According to r2SCAN, copper dissolved at low concentration in Hf2WC3 [C2/m] has a heat of solution of Cu of 2.59 eV, a heat of solution of Cu at saturation of 2.59 eV, a change of volume by one atom of Cu of 9.1 Å³ and an excess of the heat at saturation over that from the element of 0.00 eV.

According to r2SCAN, Sc3TlB5 [R-3m] has a formation energy of -0.75 eV per atom.

According to r2SCAN, La2GaIrO6 [P21/c] has a volume of 12.3 Å³ per atom.

According to PBEsol, alpha-Mg has a bulk modulus of 38 GPa. In experiments on Mg (P63/mmc), the bulk modulus is 35.3 GPa (300 K).

According to r²SCAN+U, CeNi2O4 [P4/nmm] has a density of 6.80 g/cm³ and an energy above competing phases of 141 meV/atom.

At the a learned potential, on a structure that the potential relaxed and DFT didn't level, CsBa4O4 [I4/m] shows a volume by a learned potential, on a structure that it relaxed and DFT didn't of 24.92 Å³ per atom, a formation energy by a learned potential, on a structure that it relaxed and DFT didn't of -2.415 eV per atom and an energy above rivals by a learned potential, on a structure that it relaxed and DFT didn't of 138 meV per atom.

At the r2SCAN level, Ca4Ga2PaTaO12 [P-1] shows a magnetic moment of 0.00 μB per atom.

At the r²SCAN+rVV10 level, NaSbSe2 [C2/c] shows a volume of 26.5 Å³ per atom.

According to the study of a defect (r²SCAN, against HSE06's band edges), the H_{i} defect in CaY2O4 [Fd-3m] has a defect's formation energy in mid-gap, under the growth that favours it of 1.14 eV.

According to r²SCAN+rVV10, the (001) surface of TlHo2(AsO4)3 [I41/a] (remark: 4f levels left out) has a semilocal electron affinity of 5.73 eV and a semilocal ionisation energy of 8.10 eV.

According to r²SCAN+rVV10, SbO(AsO4) [C2/c] has an electrons' distance to the next band at their edge of 2.44 eV, a holes' least distance to the next band, among the states near their edge of 0.11 eV, a hole mass in the lightest direction of 2.40 mₑ, a hole mass in the heaviest direction of 8.93 mₑ, a distance from the holes' edge to the other spin's of 0.00 eV and a holes' distance to the next band at their edge of 0.29 eV.

According to a learned potential, on a structure that the potential relaxed and DFT didn't, Mg3Ni [Pm-3m] has a volume by a learned potential, on a structure that it relaxed and DFT didn't of 17.56 Å³ per atom, a formation energy by a learned potential, on a structure that it relaxed and DFT didn't of 0.021 eV per atom and an energy above rivals by a learned potential, on a structure that it relaxed and DFT didn't of 134 meV per atom.

According to r2SCAN, ScMn31Si8B12 [Pm] (remark: the magnetic order is undecided) has a magnetic moment of 1.63 μB per atom.

At the r2SCAN level, NbWSi [P-62m] shows a mean energy of a set of vacancies of 2.40 eV.

According to r2SCAN, Nb6W5Pd [P4/mmm] has a magnetic moment of 0.00 μB per atom.

At the PBEsol level, ε-Bi2O3 [Pccn] shows a formation energy of -1.23 eV per atom. As measured, Bi2O3 (P21/c) has a formation enthalpy of -577 kJ/mol (298 K).

At the HSE06 level, B2AsP [P-4m2] shows a calculated least direct gap of 1.99 eV and a calculated band gap with spin-orbit coupling of 1.74 eV.

According to r2SCAN, the He_{i} defect in Y2BiO2 [I4/mmm] has a binding energy of one added He atom of -1.34 eV, a volume that one added He atom takes up of 8.1 Å³ and a change of the cell's net moment with one He atom added of 0.00 μB.

At the r²SCAN+rVV10 level, the Nb3SeS3 (10-1) surface [P21/m] shows a surface energy of 0.95 J/m².

According to r²SCAN+rVV10, the (0001) surface of KLa3Te4 [R-3m] has a work function of 1.01 eV.

According to r²SCAN+rVV10, Li2Tl3AgIn6Se12 [C2/m] has a magnetic moment of 0.00 μB per atom.

At the r2SCAN level, La2SiO2N2 [Pnma] shows a magnetic moment of 0.00 μB per atom.

According to r²SCAN+rVV10, the K2Bi2Ti3O10 (010) surface [Aea2] (against: CdTe) has a semilocal ionisation energy of 3.93 eV and a semilocal electron affinity of 0.95 eV.

According to r²SCAN+rVV10, the Ba4Bi2Te (103) surface [I-42d] (remark: may be polar) has a surface energy of 0.65 J/m².

According to r2SCAN, Sr8Hf2TiGe5O24 [I41/amd] has a magnetic moment of 0.00 μB per atom.

At the r²SCAN+rVV10 level, NaTaN2 [R-3m] shows a bulk modulus of 151 GPa.

According to r2SCAN, RbAlW2O8 [P-3m1] has an electronic permittivity by r2SCAN of 2.74.

According to r²SCAN+rVV10, FeTe [Cmc21] has a formation energy of 0.11 eV per atom.

At the r2SCAN level, La5Si4 [P6/mmm] shows a shear modulus of 37 GPa and a Young's modulus of 94 GPa.

At the RPBE level, the (111) surface plane of purple plague (AuAl2) shows an adsorption energy of H2O by RPBE of -0.52 eV.

At the r2SCAN level, copper dissolved at low concentration in Zr4BN [P4122] shows a heat of solution of Cu of 1.66 eV, a heat of solution of Cu at saturation of 2.26 eV, a change of volume by one atom of Cu of 5.9 Å³ and an excess of the heat at saturation over that from the element of 0.60 eV.

At the r2SCAN level, the Ba3Y4O9 (10-17) surface [R3] shows a surface energy of 1.07 J/m².